{"compound": "cubic GaP", "system": "(110) slab, 9.6 Å slab", "method": "CHGNet 0.3.0 (machine-learned potential)", "surface energy [J/m²]": 0.42, "experiment": "surface energy 1.5 J/m² (single crystal, (110) face, indentation bend fracture)"}
{"compound": "Ca2OsH6", "space_group": "Fm-3m", "system": "(111) slab, 8.3 Å slab", "method": "PBE", "remark": "doubtful: it includes the strain energy of another functional's geometry", "surface energy [J/m²]": 0.50}
{"compound": "Ru3RhCo2Al6", "space_group": "P2/m", "system": "(100) slab, 18.6 Å slab", "method": "MACE-MPA-0 (machine-learned potential)", "surface energy [J/m²]": 2.36}
{"compound": "fcc Cu", "system": "substitutional Ag, substitution level 1/27", "method": "PET-OMat-S (machine-learned potential)", "substitution energy [eV]": 0.46}
{"compound": "WSSe", "space_group": "R3m", "system": "freestanding sheet, thickness of 4 layers", "method": "PBE+D3(BJ)", "remark": "doubtful", "ionization energy [eV]": 5.58}
{"compound": "ordered SnS1.5Te0.5", "space_group": "P3m1", "system": "neutral vacant S site (site 2 of 3), 24-atom cell, chemical potentials of the pure elements", "method": "rev-vdW-DF2", "remark": "doubtful: it includes the strain energy of another functional's geometry", "formation energy [eV]": 1.06}
{"compound": "ordered In0.75Al0.25P0.75Sb0.25", "space_group": "R3m", "system": "neutral vacant Sb site, 32 atoms/cell", "method": "HSE06", "remark": "doubtful", "net spin moment of the cell [μB]": 0.500, "largest spin moment on one atom [μB]": 0.078}
{"compound": "ordered In0.75Ga0.25Te0.5Se0.5", "space_group": "C2", "system": "(100) slab, 12.2 Å slab", "method": "HSE06", "remark": "doubtful: the cells may differ in a second way, such as a distortion that only some of them made, so their differences needn't come from the stated change", "calculated band gap [eV]": 0.96}
{"compound": "rock-salt GaN", "space_group": "Fm-3m", "system": "(001) surface, 10.6 Å film", "method": "PBEsol", "mean distance to the nearest neighbour [Å]": 2.094, "distance between the film's outermost nuclei [Å]": 8.467, "shortest distance between two atoms [Å]": 2.070}
{"compound": "InGaZnO4", "space_group": "R3m", "system": "neutral O vacancy (next to 1 Ga and 3 In), 28-atom cell, from the pure elements", "method": "SevenNet-l3i5 (machine-learned potential)", "formation energy [eV]": 4.46}
{"compound": "In4GaAlN6", "space_group": "Cm", "method": "r2SCAN", "calculated smallest direct gap [eV]": 1.007}
{"compound": "NbWMo2S8", "space_group": "Pmm2", "system": "As at the S position (next to 1 Mo and 2 Nb), substitution level 1/16", "method": "MACE-MPA-0 (machine-learned potential)", "remark": "doubtful: it includes the strain energy of another functional's geometry", "substitution energy [eV]": 1.50}